MgNa₂Cl₄ (Pbam) by derived from DFT (r2SCAN) -> r2SCAN mean-field band gap underlying one-shot GW 5.80 eV
Ru₂Nd₅O₁₂ (C2/m) by r2SCAN -> enthalpy of formation -2.88 eV per atom
Zn₂CaP₂ (P3̄m1) by r2SCAN -> computed E_gap 1.12 eV
La3MnBi5 (P63/mcm) by r2SCAN -> K0 53 GPa
Pt₂Ni₅ (C2/m) by r2SCAN -> density 13.45 g/cm³, E_compound − E_competing phases 17 meV/atom, cohesive energy 5.02 eV per atom, Fermi-level density of states 1.06 per eV per atom
anti-Ruddlesden-Popper Ca₄Sb₂O (I4/mmm) by r2SCAN+rVV10 -> rigidity modulus 38 GPa, Young's modulus (Y) 92.7 GPa
Fe3Rh (P4/mmm), (100) surface by r2SCAN -> surface energy σ 2.64 J m-2
AuGa (Pnma), (011) surface by r2SCAN -> WF 4.36 eV
Al₃Cu₇Y₂ (P2/m) by r2SCAN -> density 6.34 g/cm³, cohesive energy 4.25 eV per atom, Fermi-level density of states 0.407 per eV per atom
MoP₂ (Cmc2₁) by r2SCAN -> enthalpy of formation -0.56 eV per atom
BaLa3MgAlO8 (Amm2) by an optimally tuned hybrid (PBE-based) -> tuned SR EXX fraction 23.1 %, quadratic spread of the Wannier function used to tune the functional 1.60 Å²
Fe₄MnHf (F4̄3m) by r2SCAN -> rigidity modulus 78 GPa, Young's modulus (Y) 197 GPa